DFT results

Compound, Symmetry, System, lab value, Theory, Remark, net magnetization [μB per atom]
NiCoMn2, "Cmmm, #65", -, -, DFT-r2SCAN, -, 2.3
L12 Ni3Pt, "Pm-3m, #221", "+2% biaxial strain in (111), no Poisson relaxation", "unstrained Ni3Pt (Cu3Au type (L1_2), ordered, Pm-3m): saturation moment per atom = 0.38 μB (annealed, ordered; extrapolated to 0 K)", WC, -, 0.6
Al2CoNi2FeMn2, "P-4m2, #115", -, -, DFT-r2SCAN, "doubtful: the cells may be in different spin or electronic states, so their differences needn't come from the stated change", 1.1
Co6IrCu2Ru6, "Cm, #8", -0.8% [001] uniaxial strain, -, HISS, not the ground state, 1.5
RhFe3Hf4, "Pmmm, #47", -, -, DFT-r2SCAN, -, 0.2
NiPd2Fe, "P2/m, #10", -, -, MN15-L, -, 1.2
V10SrO15, "Cmce, #64", +3% [010] uniaxial strain, -, GAM, -, 0.8
In2Co2Pd3, "C2/m, #12", "+3% biaxial strain in (100), no Poisson relaxation", -, DFT-PBEsol, -, 0.5
Ga2MnSbO8, "Cmmm, #65", -, -, v2-sregTM, -, 0.2
GdSCl, "P4/nmm, #129", -, -, DFT-r2SCAN, -, 2.3
CoCeSb2, "P4/nmm, #129", "spiral magnetic structure, 90° turn angle", -, DFT-PBEsol, -, 0.0
rock salt NiO, -, biaxially strained by +0.8% in the (001) plane, -, DFT (LDA), not the ground state, 0.0